formula & space group & case & functional & result & experiment \\
\hline
monoclinic AlBN₂ & Pc, No. 7 & (010) face, t_film = 16.9 Å & hybrid DFT (HSE06) & computed smallest valence-to-conduction band gap at the same k-point 4.571 eV & - \\
orthorhombic HgNO₃I & Pnma, No. 62 & two-dimensional structure, 2 ML & HSEsol & computed smallest valence-to-conduction band gap at the same k-point 3.742 eV & - \\
Ge3As2P & C2/m & sheet, 2 layers & HSE12s & computed smallest valence-to-conduction band gap at the same k-point 1.720 eV; m_h* (harmonic average over directions) 0.902 mₑ & - \\
monoclinic Ga₂InAs₂Sb & Cm, No. 8 & (010) face, t_film = 4.2 Å & hybrid DFT (HSE06) & computed smallest valence-to-conduction band gap at the same k-point 2.204 eV & - \\
tetragonal ZnMg₅O₆ & P4̄m2, No. 115 & (110) face, t_film = 4.0 Å & HSEsol & computed smallest valence-to-conduction band gap at the same k-point 2.920 eV & - \\
triclinic CdRbGeAs₂ & P1̄, No. 2 & - & HISS & computed smallest valence-to-conduction band gap at the same k-point 1.663 eV & - \\
Ca3N2 & P-3m1 & - & HSEsol & computed smallest valence-to-conduction band gap at the same k-point 2.847 eV & Ca3N2 (α, anti-bixbyite, Ia-3): band gap = 1.55 eV \\
NaBC & P63/mmc & (11-20) surface, 8.4 Å film & DFT (LDA) & computed smallest valence-to-conduction band gap at the same k-point 1.212 eV & - \\